Calculations on NiBiIn₄ [#123] with BEEF-vdW yield a lowest ω_opt(Γ) (< 0 if imaginary) of 35.51 1/cm.
Calculations on huanzalaite (magnesium tungstate) with PET-OMAD-S (machine-learned potential) yield a lowest ω_opt(Γ) (< 0 if imaginary) of 96.97 1/cm.